When a neutral silver-on-gold antisite (9-fold site) in Ag3Au8Ga2 (Cmmm, no. 65) (26-atom cell, from the pure elements) is calculated with GGA-PBEsol, the formation energy is 0.2 eV.